DFT results

## YbAgSe2 in P2_12_12_1, Pb_Ag defect, 1 in 8
r²SCAN results
remark: doubtful: two programs disagree under PBEsol
density of states within about 0.4 eV of the Fermi energy: 2.968 states/eV per atom

## LiSO3F in C2/m
vdW-DF3-opt2 results
calculated widest band gap in the vicinity of the Fermi level: 6.035 eV
calculated energy gap between occupied and unoccupied states: 6.035 eV

## MoTaNbAlC3 in Pm
GGA-PBEsol results
density of states within about 0.4 eV of the Fermi energy: 0.364 states/eV per atom
mixing energy relative to MoNb2AlC3 and MoTa2AlC3 in the R3m structure: -0.935 meV/atom

## BaScAgS2Se in Cmcm, (110) surface, 11.5 Å film
r²SCAN results
IP: 4.73 eV

## Zn4Al in R-3m, (0001) surface plane, 10.9 Å film
HSE06 results
density of states within about 0.2 eV of the Fermi energy: 0.237 states/eV per atom

## Ga3AlAs2Sb2 in Cm, (010) surface plane, 4.2 Å film
HSE06 results
electron affinity: 3.49 eV

## AlPS4 in C2/m, V_S⁰ defect (1-fold site), 48-atom cell, from the pure elements
BLYP+D3 results
remark: doubtful: it includes the strain energy of another functional's geometry
ΔE_f: 2.03 eV

## TaPt2Ni in Pmmn, (100) surface plane, 8.8 Å film
HSEsol+SOC results
E_vac − E_F: 5.10 eV

## Sc2MnTeO8 in Cmmm, Nb_Te defect, 1 in 4
HSE06 results
calculated widest band gap in the vicinity of the Fermi level: 1.847 eV
calculated energy gap between occupied and unoccupied states: 0.038 eV
total spin moment per cell: 11 μ_B
maximum spin magnetic moment on a single atom: 2.759 μ_B

## orthorhombic LaYO3 in Pnma, (001) surface, 8.8 Å film
HSE06 results
surface energy σ: 1.14 J/m²

## BaSrCrO4 in P2_1/m, (110) surface plane, 8.0 Å film
HSEsol results
maximum spin magnetic moment on a single atom: 1.627 μ_B

## Zr8In2C3N3 in P-3m1, neutral Zr vacancy (next to 6 N), 48-atom cell
r2SCAN+D3(BJ) results
density of states within about 0.4 eV of the Fermi energy: 0.295 states/eV per atom